## CaCu3Al2Os2O12 (Pn-3)
r2SCAN+U results
largest atomic moment: 1.28 μB
magnetisation: 0.18 T
lead of parallel spins over the best other order: -170.9 meV per magnetic atom

## Zr$_2$Cr$_3$Bi (P2$_1$/m, no. 11)
r2SCAN meta-GGA results
largest atomic moment: 2.98 μB
magnetisation: 0.00 T
size of the spin polarisation at Fermi level: 0.00 %
lead of parallel spins over the best other order: -241 meV per magnetic atom

## Cu$_2$Hg$_2$SnO$_5$ (P1, no. 1)
r2SCAN+rVV10 results
largest atomic moment: 0.59 μB
magnetisation: 0.00 T
size of the spin polarisation at Fermi level: 0.00 %
lead of parallel spins over the best other order: -66 meV per magnetic atom

## FeSc$_2$TaS$_6$ (P$\bar{3}$1m, no. 162)
HSE06+D3 results
largest atomic moment: 3.33 μB
magnetisation: 0.00 T
lead of parallel spins over the best other order: -13 meV per magnetic atom

## Ca$_2$YFe$_6$As$_6$ (I4/mmm, no. 139)
r2SCAN meta-GGA results
largest atomic moment: 2.79 μB
magnetisation: 0.00 T
size of the spin polarisation at Fermi level: 0.00 %
lead of parallel spins over the best other order: -79 meV per magnetic atom

## Ca5CAs2 (Pmc21)
r2SCAN+rVV10 results
largest atomic moment: 0.12 μB
magnetisation: 0.00 T

## ZrCoNi$_2$P (F$\bar{4}$3m, no. 216)
r2SCAN+rVV10 results
largest atomic moment: 2.14 μB
magnetisation: 0.29 T
size of the spin polarisation at Fermi level: 23 %
lead of parallel spins over the best other order: 34 meV per magnetic atom

## Cr$_2$Ga$_2$C (P6$_3$/mmc, no. 194)
r2SCAN meta-GGA results
largest atomic moment: 1.16 μB
magnetisation: 0.00 T
size of the spin polarisation at Fermi level: 0.00 %
lead of parallel spins over the best other order: -52 meV per magnetic atom

## BiFe$_2$O$_5$ (Pbam, no. 55)
r2SCAN+U results
largest atomic moment: 3.89 μB
magnetisation: 0.00 T
size of the spin polarisation at Fermi level: 0.00 %
lead of parallel spins over the best other order: -119 meV per magnetic atom

## InMo$_3$F$_{12}$ (R$\bar{3}$, no. 148)
r2SCAN meta-GGA results
remark: the magnetic order is undecided
largest atomic moment: 1.71 μB
magnetisation: 0.15 T
lead of parallel spins over the best other order: -27 meV per magnetic atom

## Li$_2$Ni$_5$MnO$_8$ (P4$_1$22, no. 91)
r2SCAN+U results
largest atomic moment: 2.74 μB
magnetisation: 0.00 T
lead of parallel spins over the best other order: -61 meV per magnetic atom

## CaZrO (P3m1, no. 156)
r2SCAN meta-GGA results
remark: the magnetic order is undecided
largest atomic moment: 0.21 μB
magnetisation: 0.01 T
size of the spin polarisation at Fermi level: 17 %
lead of parallel spins over the best other order: 0.0 meV per magnetic atom